Relaxed structures from a DFT study of the Ga vacancy at the As core of the perfect 60° dislocation in GaAs (F-43m)

They can include metastable forms and reference structures, such as a clean host or a free molecule. Learned potentials proposed many of the starting structures, and made any amorphous part.

The defect in the dipole's cell (As288Ga287, net moment 1 μB), relaxed in r2SCAN:
575
Lattice="18.9511 -19.7375 -0.8986 22.6495 19.7375 0.508 0 0 16.0337" pbc="T T T"
As 24.805 -0.429 -0.2
As 22.996 -3.703 0.042
Ga 18.3 -2.87 0.029
Ga 25.305 -2.864 0.039
Ga 23.104 -16.057 0.146
As 16.055 -3.739 0.114
As 20.709 -16.869 0.174
Ga 16.147 -16.035 0.247
As 23.219 -13.577 0.22
As 25.613 -10.267 0.247
Ga 20.93 -9.454 0.228
As 20.863 -6.989 0.181
As 27.952 -6.897 0.229
Ga 16.242 -6.187 0.238
Ga 23.17 -6.167 0.163
As 30.333 -3.418 0.203
As 10.959 -0.68 0.174
As 16.288 -13.579 0.313
Ga 25.575 -12.764 0.254
Ga 18.593 -12.74 0.254
As 18.623 -10.281 0.268
Ga 27.951 -9.412 0.296
Ga 30.297 -5.971 0.287
Ga 14.06 -9.477 0.375
As 13.986 -7.05 0.383
As 11.781 -10.296 0.495
Ga 11.555 -3.049 0.47
Ga 32.884 -2.729 0.491
Ga 9.427 -6.32 0.579
As 9.353 -3.914 0.644
As 40.512 -0.439 0.623
As 7.139 -7.055 0.69
As 33.524 -0.314 0.722
Ga 35.94 0.447 0.674
Ga 5.277 -2.837 0.777
As 36.482 2.87 0.819
As 6.123 -0.485 0.924
Ga 34.448 7.035 0.945
Ga 1.325 0.421 0.973
Ga 32.145 3.96 0.993
As 32.135 6.347 1.043
As 8.964 2.866 1.134
As 29.909 3.096 1.133
Ga 29.809 10.274 1.139
Ga 8.875 0.425 1.207
Ga 27.562 7.064 1.227
As 27.519 9.485 1.238
Ga 11.424 3.574 1.339
As 11.346 6.091 1.291
As 13.669 9.487 1.295
Ga 22.981 10.287 1.339
Ga 25.354 13.595 1.302
Ga 25.439 3.741 1.419
As 18.409 6.168 1.428
As 25.311 6.184 1.351
Ga 13.677 6.976 1.358
Ga 20.715 6.992 1.412
As 20.675 9.453 1.375
Ga 16.013 10.297 1.359
As 23.046 12.743 1.358
As 16.072 12.781 1.356
Ga 18.435 13.569 1.389
As 18.643 16.031 1.443
As 25.58 16.045 1.362
Ga 21.026 16.87 1.437
As 16.254 2.863 1.511
As 23.202 2.862 1.521
Ga 18.556 3.704 1.525
As 14.419 -0.498 1.686
Ga 16.662 0.418 1.735
As 21.335 -0.433 1.789
As 28.262 -0.351 1.8
Ga 23.597 0.424 1.76
Ga 21.769 -2.875 2.014
As 19.489 -3.709 2.054
As 26.59 -3.644 2.087
Ga 14.902 -2.914 2.106
Ga 28.94 -2.762 2.138
Ga 30.273 0.896 2.075
As 17.238 -16.882 2.23
Ga 19.581 -16.03 2.183
As 19.729 -13.567 2.246
Ga 22.062 -12.747 2.225
As 22.097 -10.274 2.232
Ga 24.425 -9.45 2.239
As 17.402 -7.004 2.241
As 24.379 -6.971 2.183
Ga 19.683 -6.167 2.177
Ga 26.705 -6.123 2.209
Ga 15.19 -12.729 2.33
As 29.119 -10.287 2.321
Ga 17.48 -9.455 2.277
As 31.475 -6.866 2.322
As 15.196 -10.291 2.364
Ga 12.848 -6.269 2.408
As 12.724 -3.849 2.416
Ga 10.626 -9.506 2.507
Ga 33.857 -6.109 2.456
As 34.024 -3.627 2.499
Ga 36.467 -2.856 2.55
As 10.583 -7.098 2.551
Ga 39.409 0.419 2.629
Ga 6.067 -6.209 2.725
As 37.012 -0.43 2.657
As 6.146 -3.775 2.816
Ga 8.445 -3.098 2.77
Ga 32.588 0.725 2.767
Ga 35.479 3.785 2.843
Ga 4.884 0.393 2.899
As 35.549 6.207 2.925
As 2.429 -0.428 2.96
As 33.186 3.08 2.963
As 5.279 2.849 3.062
Ga 7.702 3.623 3.145
Ga 30.998 7.107 3.069
As 30.96 9.509 3.12
Ga 28.763 3.892 3.155
As 7.784 6.121 3.173
As 28.72 6.3 3.213
As 9.075 -0.755 3.283
Ga 10.149 6.927 3.273
As 24.112 9.454 3.338
Ga 12.489 10.344 3.279
Ga 26.394 10.3 3.26
As 26.423 12.735 3.301
As 12.68 2.74 3.387
As 26.594 2.913 3.429
As 14.884 6.146 3.387
As 21.881 6.163 3.421
Ga 17.211 6.983 3.419
Ga 24.16 7.006 3.36
As 17.184 9.46 3.371
Ga 19.514 10.274 3.379
As 19.583 12.739 3.387
Ga 21.916 13.571 3.37
As 22.139 16.028 3.422
Ga 24.493 16.89 3.373
Ga 14.997 3.661 3.479
Ga 22.033 3.708 3.511
Ga 13.152 0.276 3.595
As 19.758 2.866 3.554
As 17.871 -0.432 3.785
As 24.8 -0.426 3.811
Ga 20.137 0.419 3.76
Ga 27.027 0.499 3.75
As 22.992 -3.7 4.049
Ga 18.311 -2.871 4.042
Ga 25.301 -2.862 4.047
As 16.07 -3.737 4.129
As 20.689 -16.865 4.181
Ga 16.154 -16.039 4.25
Ga 23.072 -16.044 4.176
As 23.209 -13.57 4.231
Ga 20.929 -9.456 4.236
As 20.86 -6.99 4.189
As 27.95 -6.904 4.237
Ga 16.249 -6.184 4.247
Ga 23.167 -6.165 4.17
As 30.332 -3.421 4.21
As 16.291 -13.582 4.317
Ga 25.568 -12.769 4.274
Ga 18.596 -12.743 4.261
As 18.623 -10.282 4.276
As 25.609 -10.272 4.255
Ga 27.949 -9.423 4.306
Ga 30.295 -5.977 4.296
Ga 14.064 -9.483 4.384
As 13.996 -7.058 4.395
As 11.778 -10.286 4.486
Ga 11.648 -3.055 4.463
Ga 32.885 -2.732 4.497
As 11.164 -0.688 4.527
Ga 9.462 -6.387 4.607
As 40.489 -0.439 4.617
As 7.153 -7.066 4.701
As 9.463 -4.004 4.725
As 33.53 -0.317 4.725
Ga 35.949 0.443 4.674
As 36.488 2.866 4.822
Ga 5.17 -2.862 4.852
Ga 34.447 7.043 4.944
As 5.727 -0.44 5.034
Ga 1.284 0.431 4.961
Ga 32.147 3.959 4.997
As 32.137 6.347 5.046
As 29.911 3.094 5.138
Ga 29.81 10.265 5.148
Ga 8.12 0.376 5.197
As 8.84 2.767 5.187
Ga 27.562 7.061 5.236
As 27.519 9.481 5.247
Ga 11.361 3.476 5.342
As 11.317 6.025 5.3
As 13.656 9.462 5.303
Ga 22.972 10.28 5.349
Ga 25.33 13.583 5.322
Ga 25.439 3.739 5.428
As 18.403 6.161 5.436
As 25.31 6.183 5.36
Ga 13.652 6.942 5.365
Ga 20.709 6.987 5.421
As 20.667 9.447 5.384
Ga 16.002 10.283 5.366
As 23.026 12.736 5.37
As 16.066 12.77 5.363
Ga 18.429 13.564 5.392
As 18.638 16.027 5.443
As 25.504 16.036 5.392
Ga 21.021 16.867 5.43
As 16.247 2.849 5.524
As 23.201 2.861 5.531
Ga 18.549 3.697 5.533
As 14.422 -0.519 5.707
As 21.329 -0.434 5.81
As 28.264 -0.351 5.806
Ga 16.658 0.403 5.755
Ga 23.593 0.423 5.775
Ga 21.771 -2.875 6.027
As 19.492 -3.709 6.07
As 26.588 -3.645 6.093
Ga 14.916 -2.919 6.131
Ga 28.94 -2.762 6.145
Ga 30.278 0.893 6.077
As 17.234 -16.883 6.241
Ga 19.577 -16.032 6.205
Ga 22.059 -12.747 6.246
As 22.095 -10.274 6.243
Ga 24.422 -9.449 6.249
As 24.377 -6.97 6.189
Ga 19.683 -6.167 6.188
Ga 26.704 -6.123 6.215
As 19.726 -13.568 6.258
Ga 15.194 -12.735 6.337
As 29.115 -10.305 6.328
Ga 17.48 -9.454 6.287
As 17.401 -7.001 6.255
As 31.473 -6.873 6.329
As 15.199 -10.299 6.372
Ga 12.86 -6.288 6.427
As 12.746 -3.876 6.438
Ga 10.637 -9.543 6.522
Ga 33.854 -6.114 6.463
As 34.023 -3.631 6.506
As 10.605 -7.146 6.579
Ga 36.466 -2.858 6.555
Ga 39.402 0.419 6.638
Ga 6.064 -6.227 6.727
As 37.008 -0.432 6.665
As 6.146 -3.797 6.825
Ga 8.444 -3.11 6.768
Ga 32.594 0.724 6.771
Ga 35.482 3.782 6.844
As 35.551 6.205 6.923
As 2.26 -0.422 7.002
Ga 4.616 0.444 7.005
As 33.188 3.08 6.968
As 5.219 2.861 7.1
Ga 30.999 7.093 7.074
As 30.964 9.492 7.124
As 9.014 -0.748 7.192
Ga 7.662 3.622 7.19
Ga 28.763 3.885 7.161
As 7.764 6.116 7.197
As 28.72 6.291 7.22
Ga 10.137 6.901 7.283
As 24.106 9.448 7.345
Ga 12.483 10.332 7.287
Ga 26.389 10.291 7.267
As 26.416 12.726 7.309
As 12.652 2.715 7.393
As 26.594 2.908 7.436
As 14.87 6.132 7.394
As 21.876 6.157 7.429
Ga 17.199 6.972 7.426
Ga 24.156 7 7.368
As 17.173 9.448 7.379
Ga 19.503 10.265 7.387
As 19.565 12.729 7.396
Ga 21.893 13.561 7.381
As 22.087 16.019 7.437
Ga 24.419 16.881 7.404
Ga 14.972 3.647 7.481
Ga 22.028 3.702 7.52
Ga 13.099 0.251 7.6
As 19.752 2.861 7.562
As 17.843 -0.436 7.817
As 24.803 -0.43 7.82
Ga 20.117 0.415 7.781
Ga 27.029 0.495 7.758
As 22.993 -3.703 8.06
Ga 18.311 -2.871 8.059
Ga 25.303 -2.865 8.056
As 20.676 -16.864 8.209
Ga 23.067 -16.041 8.235
Ga 20.927 -9.456 8.248
As 20.859 -6.99 8.2
As 27.951 -6.901 8.241
Ga 23.167 -6.168 8.18
As 16.069 -3.731 8.16
As 30.335 -3.419 8.216
Ga 16.151 -16.04 8.264
As 16.288 -13.583 8.33
As 23.207 -13.566 8.255
Ga 25.566 -12.76 8.298
Ga 18.594 -12.744 8.275
As 18.62 -10.282 8.287
As 25.607 -10.264 8.265
Ga 27.949 -9.418 8.308
Ga 16.248 -6.181 8.266
Ga 30.296 -5.974 8.301
Ga 14.07 -9.497 8.396
As 14.004 -7.075 8.411
Ga 11.616 -3.042 8.444
As 11.79 -10.318 8.496
Ga 32.889 -2.729 8.505
As 11.083 -0.675 8.53
Ga 9.456 -6.41 8.606
As 7.149 -7.095 8.697
As 9.449 -4.029 8.714
As 40.44 -0.44 8.65
As 33.533 -0.314 8.734
Ga 35.953 0.446 8.687
Ga 5.132 -2.888 8.846
As 36.484 2.871 8.833
As 5.623 -0.461 9.003
Ga 1.208 0.442 9.026
Ga 32.147 3.954 9.005
Ga 34.454 7.017 8.952
Ga 8.021 0.299 9.139
As 29.911 3.091 9.146
As 32.137 6.341 9.055
Ga 29.81 10.241 9.149
As 8.802 2.709 9.2
Ga 27.559 7.05 9.242
Ga 11.311 3.44 9.341
As 11.305 6.005 9.312
As 13.651 9.454 9.312
As 27.515 9.467 9.251
Ga 25.313 13.568 9.327
Ga 25.437 3.733 9.435
As 18.395 6.152 9.443
As 25.307 6.175 9.366
Ga 13.639 6.93 9.374
Ga 20.702 6.977 9.427
As 20.659 9.438 9.391
Ga 15.996 10.276 9.375
Ga 22.963 10.27 9.356
As 23.011 12.725 9.375
As 16.059 12.765 9.372
Ga 18.42 13.558 9.405
As 25.471 16.019 9.391
As 16.228 2.844 9.529
As 23.199 2.856 9.538
Ga 18.537 3.686 9.539
As 18.62 16.022 9.458
Ga 20.993 16.862 9.455
As 14.31 -0.504 9.784
As 21.331 -0.438 9.817
As 28.265 -0.353 9.814
Ga 16.589 0.395 9.78
Ga 23.594 0.419 9.782
Ga 21.771 -2.879 10.039
As 19.491 -3.71 10.084
As 26.592 -3.646 10.102
Ga 30.279 0.89 10.084
Ga 19.569 -16.03 10.227
As 24.379 -6.969 10.199
Ga 19.683 -6.168 10.2
Ga 26.706 -6.124 10.222
Ga 14.893 -2.899 10.15
Ga 28.942 -2.763 10.152
As 17.227 -16.883 10.259
As 19.725 -13.567 10.273
Ga 22.058 -12.741 10.262
As 22.095 -10.27 10.255
As 29.118 -10.287 10.33
Ga 17.478 -9.454 10.299
Ga 24.423 -9.447 10.259
As 17.4 -7.002 10.269
As 31.474 -6.864 10.336
Ga 15.19 -12.734 10.352
As 15.196 -10.297 10.392
Ga 12.85 -6.296 10.427
As 12.731 -3.881 10.414
Ga 10.639 -9.574 10.52
Ga 33.855 -6.109 10.473
As 34.022 -3.626 10.518
As 10.607 -7.184 10.566
Ga 36.464 -2.855 10.575
Ga 6.04 -6.285 10.716
Ga 8.36 -3.162 10.715
As 37.001 -0.429 10.688
Ga 39.392 0.42 10.678
As 6.082 -3.879 10.803
Ga 32.593 0.724 10.781
Ga 35.48 3.783 10.861
As 35.548 6.205 10.944
As 2.265 -0.429 11.021
Ga 4.645 0.403 11.048
As 33.186 3.08 10.98
As 5.266 2.83 11.118
Ga 30.996 7.088 11.083
As 30.959 9.485 11.135
Ga 28.762 3.881 11.17
As 7.775 6.111 11.198
As 28.716 6.287 11.229
As 8.495 -0.788 11.282
Ga 7.754 3.599 11.271
Ga 10.135 6.926 11.286
Ga 12.487 10.345 11.291
Ga 26.375 10.266 11.27
As 26.393 12.692 11.309
As 12.616 2.777 11.44
As 26.592 2.906 11.445
As 14.87 6.136 11.403
As 21.87 6.149 11.436
Ga 17.2 6.97 11.432
Ga 24.149 6.988 11.374
As 17.174 9.448 11.388
As 24.094 9.432 11.351
Ga 19.503 10.262 11.396
As 19.565 12.728 11.406
Ga 21.893 13.558 11.392
As 22.086 16.016 11.448
Ga 24.418 16.878 11.416
Ga 14.968 3.647 11.489
Ga 22.026 3.696 11.526
As 19.748 2.857 11.567
Ga 13.04 0.352 11.738
As 17.839 -0.438 11.811
As 24.806 -0.431 11.826
Ga 20.115 0.412 11.781
Ga 27.03 0.495 11.765
As 22.997 -3.704 12.069
Ga 18.3 -2.872 12.07
Ga 25.306 -2.866 12.064
As 20.687 -16.866 12.219
Ga 23.081 -16.054 12.213
As 20.863 -6.989 12.209
Ga 23.17 -6.167 12.189
As 16.052 -3.73 12.166
As 30.334 -3.419 12.227
Ga 16.147 -16.038 12.278
As 16.287 -13.582 12.341
As 23.216 -13.573 12.26
Ga 25.578 -12.762 12.292
Ga 18.592 -12.742 12.284
As 18.623 -10.282 12.296
As 25.611 -10.266 12.273
Ga 20.929 -9.453 12.257
Ga 27.951 -9.416 12.316
As 27.953 -6.899 12.25
Ga 16.238 -6.18 12.274
Ga 30.297 -5.972 12.31
As 10.773 -0.795 12.265
Ga 14.059 -9.48 12.411
As 13.985 -7.052 12.429
Ga 11.529 -3.139 12.398
As 11.778 -10.298 12.522
Ga 32.885 -2.729 12.517
Ga 9.444 -6.497 12.588
As 9.393 -4.137 12.636
As 7.126 -7.112 12.706
As 40.476 -0.437 12.674
As 33.524 -0.313 12.748
Ga 35.941 0.446 12.704
Ga 5.098 -2.916 12.817
As 36.481 2.869 12.847
As 5.842 -0.602 12.879
Ga 32.146 3.958 13.017
Ga 34.448 7.033 12.971
Ga 1.268 0.43 13.063
As 32.135 6.346 13.068
As 8.968 2.606 13.177
As 29.91 3.095 13.157
Ga 29.794 10.229 13.162
Ga 11.244 3.596 13.346
As 11.35 6.107 13.316
Ga 27.554 7.044 13.252
As 13.671 9.493 13.318
As 27.504 9.459 13.26
Ga 25.312 13.548 13.331
Ga 25.436 3.731 13.444
As 25.303 6.172 13.376
Ga 13.671 6.984 13.382
Ga 20.704 6.978 13.436
As 20.66 9.437 13.4
Ga 16.012 10.3 13.384
Ga 22.963 10.265 13.365
As 23.011 12.716 13.385
As 16.071 12.783 13.382
Ga 18.432 13.569 13.416
As 25.459 15.986 13.396
As 16.236 2.853 13.535
As 23.198 2.856 13.546
Ga 18.545 3.69 13.546
As 18.398 6.155 13.451
As 18.636 16.031 13.472
Ga 21.016 16.869 13.474
As 14.311 -0.496 13.777
As 21.336 -0.439 13.816
As 28.264 -0.352 13.824
Ga 16.596 0.404 13.762
Ga 23.598 0.42 13.786
Ga 21.773 -2.879 14.043
As 19.493 -3.711 14.086
As 26.592 -3.645 14.112
Ga 14.856 -2.913 14.145
Ga 30.274 0.895 14.098
Ga 19.574 -16.028 14.227
As 24.381 -6.97 14.208
Ga 19.684 -6.169 14.205
Ga 26.707 -6.124 14.232
Ga 28.942 -2.762 14.162
As 17.231 -16.882 14.267
As 19.727 -13.565 14.278
Ga 22.061 -12.742 14.258
As 22.098 -10.271 14.261
As 29.122 -10.271 14.346
Ga 17.479 -9.455 14.304
Ga 24.426 -9.448 14.265
As 17.402 -7.005 14.27
As 31.478 -6.858 14.347
As 9.401 -0.612 14.341
Ga 15.188 -12.731 14.359
As 15.196 -10.295 14.395
Ga 12.824 -6.247 14.441
As 12.66 -3.817 14.438
Ga 33.86 -6.104 14.482
As 34.025 -3.623 14.528
Ga 10.629 -9.533 14.552
As 10.581 -7.132 14.606
Ga 8.531 -2.986 14.589
Ga 36.468 -2.854 14.583
Ga 6.09 -6.192 14.729
As 37.004 -0.427 14.696
Ga 39.398 0.419 14.683
As 6.222 -3.762 14.767
Ga 32.587 0.726 14.794
Ga 35.477 3.785 14.871
As 2.447 -0.438 15.005
Ga 4.958 0.371 14.979
As 33.183 3.081 14.99
Ga 7.786 3.615 15.046
As 35.547 6.207 14.953
As 5.325 2.837 15.082
Ga 30.997 7.099 15.097
As 30.957 9.498 15.149
Ga 28.762 3.887 15.181
As 7.794 6.119 15.203
As 28.718 6.294 15.24
Ga 10.148 6.949 15.287
Ga 26.398 10.301 15.282
Ga 12.493 10.354 15.302
As 26.44 12.738 15.315
As 12.667 2.818 15.393
As 14.89 6.162 15.409
As 21.879 6.161 15.445
Ga 17.215 6.988 15.444
Ga 24.159 7.005 15.384
As 17.186 9.464 15.396
As 24.114 9.454 15.361
Ga 19.514 10.274 15.406
As 19.58 12.739 15.416
Ga 21.911 13.568 15.402
Ga 24.471 16.891 15.428
As 26.593 2.91 15.454
Ga 14.997 3.679 15.5
Ga 22.032 3.705 15.535
As 22.125 16.024 15.462
As 19.755 2.865 15.576
Ga 13.112 0.396 15.723
As 17.855 -0.433 15.798
Ga 20.127 0.417 15.776
Ga 27.03 0.497 15.775
